Computed values

Q: What does DFT (r2SCAN) give for the hexagonal delafossite copper scandium oxide (10-11) surface (top layer a half layer of Sc, then O)?
A: The displacement of surface scandium atoms away from the middle of the slab is -0.30 angstrom.

Task: estimate the DFT (r2SCAN) result for the BaCaSn (001) surface (Pnma) (top layer Ba, then Sn).
Answer: displacement of surface barium atoms away from the middle of the slab 0.01 angstrom

Q: What does DFT (r2SCAN) give for the CrPd5As (001) surface (P4/mmm) (top layer a half layer of As, then 2 Pd)?
A: The displacement of surface arsenic atoms away from the middle of the slab is -0.27 angstrom.

Task: estimate the DFT (r2SCAN) result for the (010) surface of Ba2Y2O5 (C2/m) (ending in Ba2Y2O5 over Ba2Y2O5).
Answer: displacement of surface barium atoms away from the middle of the slab 0.07 angstrom and displacement of surface yttrium atoms away from the middle of the slab -0.18 angstrom

Task: estimate the DFT (r2SCAN) result for the BaNd2CoS5 (102) surface (I4/mcm) (top layer Nd, then S).
Answer: displacement of surface neodymium atoms away from the middle of the slab -0.38 angstrom

Task: estimate the DFT (r2SCAN) result for the ZnCoPdO4 (101) surface (Imma) (top layer a half layer of Co, then Zn).
Answer: displacement of surface cobalt atoms away from the middle of the slab -0.15 angstrom

Q: What does r²SCAN+U give for the AgCrF4 (001) surface (P21/c) (top layer F, then F and AgCr)?
A: The displacement of surface fluorine atoms away from the middle of the slab is -0.08 angstrom.

Q: What does DFT (r2SCAN) give for the Ho3Ag4Sn4 (121) surface (Immm) (top layer Ag, then Sn)?
A: The displacement of surface silver atoms away from the middle of the slab is -0.24 angstrom.

Q: What does r²SCAN+U give for the SrCoF5 (100) surface (C2/c) (top layer F, then F and SrCoF)?
A: The displacement of surface fluorine atoms away from the middle of the slab is -0.02 angstrom.

Q: What does DFT (r2SCAN) give for the YbIrIn5 (100) surface (P4/mmm) (top layer a half layer of In, then YbIrIn2)?
A: The displacement of surface indium atoms away from the middle of the slab is -0.04 angstrom.

Q: What does r²SCAN+rVV10 give for the C12H16AgBF4N4O2 (001) surface (P-4) (top layer 2 H, then 2 H, 2 C, 2 H (out of H2N2), C2O, 2 H, 2 C, 2 N (out of H2N2), 2 F and AgB)?
A: The displacement of surface hydrogen atoms away from the middle of the slab is -0.21 angstrom.

Task: estimate the DFT (r2SCAN) result for the ScFe4Al8 (110) surface (I4/mmm) (top layer a half layer of Fe, then 2 Al).
Answer: displacement of surface iron atoms away from the middle of the slab -0.14 angstrom

Task: estimate the DFT (r2SCAN) result for the Y5Zr3Ni16As12 (10-10) surface (P-62m) (top layer Ni, then As).
Answer: displacement of surface nickel atoms away from the middle of the slab -0.56 angstrom

Task: estimate the DFT (r2SCAN) result for the GdIn3 (111) surface (Pm-3m) (top layer GdIn3, then GdIn3).
Answer: displacement of surface gadolinium atoms away from the middle of the slab -0.08 angstrom and displacement of surface indium atoms away from the middle of the slab 0.14 angstrom

Task: estimate the r²SCAN+rVV10 result for the (001) surface of HfTe3 (P21/m) (ending in 2 Te over Hf).
Answer: displacement of surface tellurium atoms away from the middle of the slab 0.00 angstrom

Q: What does DFT (r2SCAN) give for the (101) surface of LaCo2B2 (I4/mmm) (ending in half a plane of La over Co)?
A: The displacement of surface lanthanum atoms away from the middle of the slab is -0.16 angstrom.